With r2SCAN, we obtain for IrAgZn6 (Pmm2, no. 25) a field gradient Vzz (Ir) of 7.16 ×10²¹ V/m², a field gradient's asymmetry (Ir) of 0.73, a quadrupole coupling size (Ir) of 141 MHz and a highest NQR line (Ir) of 76.6 MHz. Calculations on V3MoCr4 (Pmmm, no. 47) with r2SCAN yield an elastic constant (C66) of 61.9 GPa. With r2SCAN, we obtain for Cr2MnFeAl2 (P4mm, no. 99) a Curie Weiss temperature of -1340 K. With r²SCAN with HSE06 band edges, we obtain for Nb on Zr's site in orthorhombic CaZrO3 (Pnma) (remark: further charges may be stable) a transition level above valence band (+1/0) of 4.61 eV, a transition level below conduction band (+1/0) of 1.03 eV, a transition level above valence band (0/-1) of 4.92 eV, a transition level below conduction band (0/-1) of 0.72 eV, a transition level above valence band (-1/-2) of 5.38 eV and a transition level below conduction band (-1/-2) of 0.26 eV. Calculations on CrCo2ZnC (P4/mmm, no. 123) with r²SCAN + SOC yield an orbital moments (spins along c, Cr) of -0.005 μB, an orbital moments (spins along c, Zn) of -0.002 μB and an orbital moments (spins along a, Cr) of 0.010 μB. With r²SCAN+rVV10, we obtain for Ba2Ni2Zn (C2/m, no. 12) a mean Bader charge (Ba) of 0.66 e, a mean Bader charge (Ni) of -0.58 e and a mean Bader charge (Zn) of -0.16 e. Calculations on ordered Rb0.5Li0.5OsO4 (C2/m, no. 12) with r2SCAN yield a field gradient Vzz (Os) of -9.83 ×10²¹ V/m², a field gradient's asymmetry (Os) of 0.38, a quadrupole coupling size (Os) of 204 MHz and a highest NQR line (Os) of 105 MHz. With r²SCAN with HSE06 band edges, we obtain for a Sb-on-Ge antisite (Sb_{Ge}) in AgGeSbO5 (C2/c, no. 15) (in the growth that favours it most) (remark: further charges may be stable) a formation energy with Fermi level in mid gap of 0.72 eV. Calculations on Ba2IrAl2 (R-3m) with r2SCAN yield a quadrupole coupling size (Ir) of 233 MHz and a highest NQR line (Ir) of 116 MHz. With r2SCAN, we obtain for Ta5VSn2 (P-4m2, no. 115) a Curie Weiss temperature of 184 K. Calculations on Sr4RhAu (P4/mmm, no. 123) with r2SCAN yield a field gradient Vzz (Au) of -1.14 ×10²¹ V/m², a field gradient's asymmetry (Au) of 0.00, a quadrupole coupling size (Au) of 15.1 MHz and a highest NQR line (Au) of 7.57 MHz. Calculations on La2Rh3IrSn4 (P-4m2) with r2SCAN yield a field gradient Vzz (Ir) of 0.71 ×10²¹ V/m² and a field gradient's asymmetry (Ir) of 0.00. With HSE06 + SOC, we obtain for AgBi2Se3Cl (P21/m, no. 11) a undoped Seebeck coefficient (600 K) of 5 μV/K. Calculations on a substitutional F impurity at the S site (F_{S}) in Ruddlesden–Popper Nd2Ti2O5S2 with r²SCAN with HSE06 band edges (remark: further charges may be stable; 4f levels left out) yield a transition level above valence band (+1/0) of 2.02 eV. Calculations on Gd2CoGe2 (C2/m, no. 12) with r2SCAN yield a states at the Fermi level per eV per atom of its element (Gd 5d) of 0.52, a states at the Fermi level per eV per atom of its element (Gd 4f) of 0.020, a states at the Fermi level per eV per atom of its element (Co 3d) of 1.05, a states at the Fermi level per eV per atom of its element (Ge 4s) of 0.013 and a states at the Fermi level per eV per atom of its element (Ge 4p) of 0.21. With r2SCAN, we obtain for Ti3CoIr2GaAl2 (Amm2) a field gradient Vzz (Ir) of 21.7 ×10²¹ V/m² and a field gradient's asymmetry (Ir) of 0.19.